Simulation summary

Q: What does binary-encounter-Bethe (BEB) theory on G0W0 levels//ωB97X-D3(BJ) give for gaseous Ru(OH)3 (name: trihydroxoruthenium) (remark: not checked against measurements)?
A: The Maxwellian electron-impact ionization rate coefficient at T_e = 2 eV is 4e-16 m³/s, the Maxwellian electron-impact ionization rate coefficient at T_e = 3 eV is 2.9e-15 m³/s, the Maxwellian electron-impact ionization rate coefficient at T_e = 5 eV is 1.7e-14 m³/s and the Maxwellian electron-impact ionization rate coefficient at T_e = 10 eV is 8.5e-14 m³/s.

Q: What does binary-encounter-Bethe (BEB) theory on G0W0 levels//ωB97X-D3(BJ) give for gaseous MoCl4(PMe3)2 (name: tetrachlorobis(trimethylphosphine)molybdenum) (remark: not checked against measurements)?
A: The Maxwellian electron-impact ionization rate coefficient at T_e = 2 eV is 1.7e-15 m³/s, the Maxwellian electron-impact ionization rate coefficient at T_e = 3 eV is 1.3e-14 m³/s, the Maxwellian electron-impact ionization rate coefficient at T_e = 5 eV is 7.7e-14 m³/s and the Maxwellian electron-impact ionization rate coefficient at T_e = 10 eV is 3.7e-13 m³/s.

Q: What does binary-encounter-Bethe (BEB) theory on G0W0 levels//ωB97X-D3(BJ) give for gaseous SH (name: sulfanyl radical) (remark: not checked against measurements)?
A: The Maxwellian electron-impact ionization rate coefficient at T_e = 2 eV is 1.3e-16 m³/s, the Maxwellian electron-impact ionization rate coefficient at T_e = 3 eV is 1.1e-15 m³/s, the Maxwellian electron-impact ionization rate coefficient at T_e = 5 eV is 6.9e-15 m³/s and the Maxwellian electron-impact ionization rate coefficient at T_e = 10 eV is 3.4e-14 m³/s.

Task: estimate the binary-encounter-Bethe (BEB) theory on G0W0 levels//ωB97X-D3(BJ) result for gaseous TiCl3(OEt) (name: trichloro(ethoxo)titanium) (remark: not checked against measurements).
Answer: Maxwellian electron-impact ionization rate coefficient at T_e = 2 eV 3.3e-16 m³/s, Maxwellian electron-impact ionization rate coefficient at T_e = 3 eV 3.3e-15 m³/s, Maxwellian electron-impact ionization rate coefficient at T_e = 5 eV 2.5e-14 m³/s and Maxwellian electron-impact ionization rate coefficient at T_e = 10 eV 1.4e-13 m³/s

Task: estimate the binary-encounter-Bethe (BEB) theory on G0W0 levels//ωB97X-D3(BJ) result for gaseous OSiMe3 (name: trimethylsiloxyl radical) (remark: not checked against measurements).
Answer: Maxwellian electron-impact ionization rate coefficient at T_e = 2 eV 1.9e-16 m³/s, Maxwellian electron-impact ionization rate coefficient at T_e = 3 eV 2e-15 m³/s, Maxwellian electron-impact ionization rate coefficient at T_e = 5 eV 1.5e-14 m³/s and Maxwellian electron-impact ionization rate coefficient at T_e = 10 eV 9e-14 m³/s

Task: estimate the binary-encounter-Bethe (BEB) theory on G0W0 levels//ωB97X-D3(BJ) result for gaseous Ta(vinyl)Cl4 (name: tetrachloro(vinyl)tantalum) (remark: not checked against measurements).
Answer: Maxwellian electron-impact ionization rate coefficient at T_e = 2 eV 4.5e-16 m³/s, Maxwellian electron-impact ionization rate coefficient at T_e = 3 eV 4.3e-15 m³/s, Maxwellian electron-impact ionization rate coefficient at T_e = 5 eV 3.1e-14 m³/s and Maxwellian electron-impact ionization rate coefficient at T_e = 10 eV 1.7e-13 m³/s

Task: estimate the binary-encounter-Bethe (BEB) theory on G0W0 levels//ωB97X-D3(BJ) result for gaseous Cu(dmae)2 (name: bis(2-dimethylaminoethoxo)copper) (remark: not checked against measurements).
Answer: Maxwellian electron-impact ionization rate coefficient at T_e = 2 eV 1.1e-15 m³/s, Maxwellian electron-impact ionization rate coefficient at T_e = 3 eV 7.5e-15 m³/s, Maxwellian electron-impact ionization rate coefficient at T_e = 5 eV 4.5e-14 m³/s and Maxwellian electron-impact ionization rate coefficient at T_e = 10 eV 2.3e-13 m³/s

Task: estimate the binary-encounter-Bethe (BEB) theory on Hartree-Fock orbitals with an ωB97M-V threshold result for gaseous Co(MeCp)(chd) (name: (1,3-cyclohexadiene)(methylcyclopentadienyl)cobalt) (remark: not checked against measurements; its ionization threshold is unsure).
Answer: Maxwellian electron-impact ionization rate coefficient at T_e = 2 eV 1.3e-15 m³/s, Maxwellian electron-impact ionization rate coefficient at T_e = 3 eV 7.9e-15 m³/s, Maxwellian electron-impact ionization rate coefficient at T_e = 5 eV 4.2e-14 m³/s and Maxwellian electron-impact ionization rate coefficient at T_e = 10 eV 2e-13 m³/s